First-principles data

Formula, Space group, System, Method, Remark, Result
Fe6Ga2N, P4/mmm, -, DFT-r2SCAN, -, density of states within about 0.2 eV of the Fermi level 0.516 states/eV per atom; spin polarisation near the Fermi level -47.08 %; largest spin moment on one atom 2.702 μB
CdI2O2Pb2, C2/m, -, vdW-DF3-opt2, -, volume 25.4 Å³/atom
LaCuCdAs2, P3m1, -, DFT-r2SCAN, -, lattice constant a 4.292 Å; lattice constant c 7.297 Å; density 6.631 g/cm³; mean distance to the nearest neighbour 2.681 Å
C2N3SiTi4, R3m, -, DFT (LDA), doubtful: it includes the strain energy of another functional's geometry, formation energy -1.49 eV/atom
MgPt6Zn, Fm-3m, "(111) biaxial strain, ε = -1.6%", rVV10, -, volume 15.5 Å³/atom
CoGdPbSi2, Aem2, -, DFT-HSE06, -, magnetic moment 1.38 μB/atom
CdNa6Sn2, C2/m, "(100) biaxial strain, ε = -2%", DFT-r2SCAN, -, longest distance from Na to its first shell of neighbours 3.955 Å; strain normal to the (100) plane 1.104 %
Ge2LaTa2, I4/mmm, "(100) biaxial strain, ε = +0.75%", DFT-r2SCAN, -, "density of states within about 0.2 eV of the Fermi level 0.299 states/eV per atom; energy relative to the unstrained cell 1.035 meV/atom; mean in-plane stress, positive in tension 1.039 GPa"
Ba2NbO6Tl, Fm-3m, -, DFT-PBEsol, -, energy relative to the I4/m structure 5.71 meV/atom
CuSc2Ti, P4/mmm, uniaxial [001] strain of -0.5%, PET-MAD-S 1.6 (machine-learned potential), -, volume 18.9 Å³/atom
CoFe3Mn2, Cmmm, -, DFT-PBEsol, -, magnetic moment 0.14 μB/atom
O4Sn2Ti, P42/mbc, -, DFT-r2SCAN, -, volume 15.4 Å³/atom
Ba5Ga6, P-6m2, on the lattice of Ba5Al6, DFT-HSE06, -, density of states within about 0.4 eV of the Fermi level 0.506 states/eV per atom; shear modulus (Hill average) 17.63 GPa; Young's modulus (Hill average) 42.32 GPa; elastic constant C11 48.36 GPa; elastic constant C12 7.25 GPa; elastic constant C13 14.19 GPa
BrCl3Cs2Cu, I4mm, -, DFT-r2SCAN, -, density 3.894 g/cm³; mean distance to the nearest neighbour 2.737 Å; lattice constant a 5.120 Å; lattice constant c 16.77 Å; mean distance from the Cu site to its 6 nearest neighbours 2.506 Å
AuScTe2, R-3m, -, DFT-r2SCAN, -, density of states within about 0.2 eV of the Fermi level 0.079 states/eV per atom
Ge3Si, Imm2, -, vdW-DF-cx, -, volume 22.8 Å³/atom
Cu7Pt2, P-31m, -, DFT-HSE06, -, volume 12.9 Å³/atom
NPRu, P21/c, -, PET-OMat-S (machine-learned potential), -, formation energy -0.12 eV/atom
LiC2O2, C2/m, -, DFT-PBEsol, -, volume 11.0 Å³/atom
Sc2Ni2Zn, Immm, at 6 GPa, DFT-r2SCAN, -, lattice constant a 4.027 Å; lattice constant b 5.075 Å; lattice constant c 7.326 Å; density 6.049 g/cm³; mean distance to the nearest neighbour 2.443 Å; shortest distance from Ni to its first shell of neighbours 2.318 Å
CuGeRh2, Fm-3m, -, SevenNet-0 (machine-learned potential), -, shear modulus (Hill average) 22.64 GPa; Young's modulus (Hill average) 65.45 GPa; elastic constant C11 214.7 GPa; elastic constant C12 192.2 GPa; elastic constant C44 35.99 GPa; Poisson's ratio (Hill average) 0.445
Br2IK, R-3m, -, AFQMC, -, cohesive energy 2.236 eV/atom
Sn4Ge4SeSTe6, P-1, +1.2% biaxial strain in the (001) plane, DFT-r2SCAN, -, "energy relative to the unstrained cell 2.468 meV/atom; mean in-plane stress, positive in tension 1.236 GPa"
B2C2LiNa, P-6m2, uniaxial [0001] strain of +1%, MS2, -, electron effective mass 1.15 m_e